First-principles data

Formula  Space group  System  Functional  Highest long-lived on-site d-electron moment in the paramagnetic (PM) phase [Bohr magnetons]  Largest equal-time local magnetic moment of any d shell [Bohr magnetons]
Mg2Y3CrS8  R-3m  neutral S vacancy (next to 1 Mg and 3 Y), 28-atom cell  PBEsol+DMFT  3.173  3.357